WTaS2Se2 in Pm | r²SCAN (remark: doubtful: it includes the strain energy of another functional's geometry) | ΔHf -0.89 eV/atom
monoclinic ScGaN₂ in C2/m | GGA-PBE | ΔHf -0.91 eV/atom